Calculated properties

HSE run on hexagonal GeO2, vacancy-vacancy pair (VO–VO), most favourable atomic arrangement for each defect charge (remark: the supercell may bias an open shell's anisotropy; not checked against measurements) finished: formation energy relative to the unstrained crystal at -1.5% hydrostatic volume strain, charge -1, Fermi energy at the valence band edge = -21 meV, formation energy relative to the unstrained crystal at +1.5% hydrostatic volume strain, charge -1, Fermi energy at the valence band edge = 16 meV, strain-induced shift in formation energy under -2% in-plane biaxial strain on (001), q = -1, EF = E_VBM = -28 meV, strain-induced shift in formation energy under +2% in-plane biaxial strain on (001), q = -1, EF = E_VBM = -15 meV, E_form(ε = -1%) − E_form(ε = 0), uniaxial σ ∥ [100], q = -1, EF = EV, lowest-energy orientation = -2 meV, E_form(ε = +1%) − E_form(ε = 0), uniaxial σ ∥ [100], q = -1, EF = EV, lowest-energy orientation = -4 meV
r²SCAN run on amorphous form of InGaZnO4, O atom (neighbours Ga at 1.85 Å (which has 3 O), Zn at 2.02 Å (4 O), In at 2.20 Å (5 O), Zn at 2.29 Å (4 O); 2.61 Å from the defect) at an O vacancy (charge +1; the missing O was bonded to 1 In, 1 Ga and 1 Zn; nearest metals Ga at 1.9 Å, Zn at 2.3 Å, In at 2.5 Å, Zn at 3.2 Å and In at 3.4 Å) (remark: a learned potential made the glass; it may ionize in a larger cell; this form is never the stable one in HSE06) finished: s-like net spin within the atom's PAW radius = 0.008 electrons, p-projected spin density integrated over the atomic PAW sphere = 0.046 electrons
scalar-relativistic r2SCAN run on neutral N atom interacting with a neutral Ar atom in vacuum, zero of energy at infinitely separated atoms, lowest electronic state obtained (remark: not checked against measurements) finished: interaction energy at a separation of 0.1 Å = 9425.3 eV, interaction energy at a separation of 0.125 Å = 6628.4 eV, interaction energy at a separation of 0.15 Å = 4907.2 eV, interaction energy at a separation of 0.2 Å = 2938.8 eV, interaction energy at a separation of 0.25 Å = 1870.9 eV, interaction energy at a separation of 0.3 Å = 1243.0 eV
r2SCAN ΔSCF run on amorphous In-Ga-O with In:Ga = 3:1, In atom (with a share of the trapped electrons; neighbours O at 2.15, 2.21, 2.32, 2.44 and 2.62 Å; nearest metal Ga at 2.66 Å; 1.79 Å from the defect) at an O vacancy (charge 0; the missing O was bonded to 3 In and 1 Ga; nearest metals Ga at 1.5 Å, In at 1.8 Å, In at 2.4 Å, In at 3.3 Å and Ga at 3.3 Å) (remark: not checked against measurements; a learned potential made the glass) finished: In 3d chemical shift in binding energy, referenced to the average of all In sites in the defect-free film = -0.08 eV
HSE06 on r2SCAN+rVV10 geometries run on Al substituting for Hf at the 180° domain wall on (100) in ferroelectric orthorhombic (Pca2_1) HfO2, same tetragonal distortion in both domains, no polar-layer offset, q = -1, defect at nonpolar parent coordinates (0, 0, 0), 51 Å² of DW per defect (remark: not checked against measurements; uncorrected for its images' field, which can attract the wall) finished: absolute value of the defect energy difference between the two domains = 0.011 eV
LAK on r2SCAN geometries run on SiGe:Sn (F-43m, N_Sn = 2.2×10²⁰ cm⁻³, 0.926% of Si sites), neutral dopants arranged periodically in an ordered alloy, fixed undoped r2SCAN cell, without spin-orbit interaction (remark: not checked against measurements) finished: conduction band energy at the L point with respect to the CBM in the pristine host = 0.451 eV, change with doping in the height of the L valley above the conduction band edge = -0.003 eV
r2SCAN-D4//ωB97X-D3(BJ) run on gas-phase dissociative ionization e⁻ + InBr3(thf) → InBr2(thf) + Br⁺ + 2 e⁻, thf: tetrahydrofuran (remark: not checked against measurements) finished: thermochemical onset at 0 K = 15.20 eV
HISS run on fluorine substituting for oxygen in amorphous indium gallium zinc oxide (In:Ga:Zn = 3:1:1), on O site, pre-defect bond distances to Zn/In/In = 1.92/2.06/2.08 Å (remark: a learned potential made the glass; not checked against measurements; one site in one model; the ion has left its site, so it's more like an interstitial near a neutral vacancy) finished: (+/-) CTL below the CBM = -0.26 eV
r²SCAN run on OZn, Zn-site Cd (CdZn), in the q = 0 charge state (remark: such values missed their lab check) finished: initial-state O 1s core-level binding-energy shift relative to the perfect crystal, averaged over 4 atoms 2.2 Å from the defect center = -0.10 eV, initial-state chemical shift of the oxygen 1s binding energy for one atom 3.2 Å from the centre of the defect, referenced to the perfect lattice = 0.11 eV, initial-state O 1s core-level binding-energy shift relative to the perfect crystal, averaged over 2 atoms 3.8 Å from the defect center = 0.06 eV
ωB97X-D3(BJ) run on homogeneous gas-phase protolytic reaction between NiCl2 and N2H4 producing Ni(NH2NH)Cl and HCl finished: d(H–Cl) of the new bond in the second product = 1.28 Å, Mayer bond order of the second product's new hydrogen–chlorine bond = 0.99
rev-vdW-DF2 run on cobalt adlayer on CoSi(100) with mixed Co/Si termination, 1.17 nm² surface supercell (remark: lies above a mixture of thinner and denser layers in rev-vdW-DF2) finished: work function of the adsorbate-covered surface at 17.9 per nm² = 4.93 eV, mean Bader partial charge summed over each adsorbate, at 17.9 adsorbates per square nanometer = -0.07 e
r2SCAN+rVV10//rev-vdW-DF2 run on the reaction SiO* → O* + Si* on Si-terminated NiSi2(111) (remark: the same calculation in rev-vdW-DF2 missed its lab check) finished: reaction barrier measured from the adsorbed reactant = 1.90 eV, transition-state energy relative to the gas-phase reactant = -1.08 eV
r2SCAN+rVV10 run on stepped 4H-SiC(0001) surface with bilayer steps, H-terminated except at the reaction site, reaction NH3(g) → NH2* + H* (dissociative adsorption; NH2 goes to the Si atom and H to the C atom) at an atom of a step's edge and the lower terrace's nearest (bare C and bare Si), surface cell area 2.62 nm² (remark: not checked against measurements) finished: pre-reaction adsorption energy, negative when bound = -0.27 eV, reaction energy with the separated reactants as the zero of energy, to the product = -4.08 eV
r2SCAN + Landauer transport run on Σ9(221)[1-10] STGB in CsCl-type NiAl with Cu substituted for Al, boundary loaded with 1.35 solute atoms per nm² (remark: this method missed its lab check on pure metals' clean boundaries; a lower structure may exist; may not be converged) finished: ΔRA relative to the clean boundary = -0.010 fΩ m², resistance-area product = 1.11 fΩ m², average electron reflection coefficient = 54.0 %, Landauer conductance per unit area = 0.4871 ×10¹⁵ S/m²
TASK run on V_O near the HfO2/Si(001) interface, 0.3 Å into the amorphous HfO2 from interface 1, the upper (001) face of Si against HfO2 (remark: one site in one model; one charge is only metastable; a lower structure may be missing; the same calculation in HSE06 missed its lab check) finished: (+2/+1) charge transition level above the Si VBM = -0.20 eV
HISS + transition-state theory with r2SCAN prefactors run on interstitial H in amorphous In-Ga oxide (In:Ga = 2:1), mean over samples (remark: a learned potential made the glass; the activation energy is too high, to judge by measurements) finished: activation energy of the defect's diffusivity at charge +1, 100 to 400 °C = 1.41 eV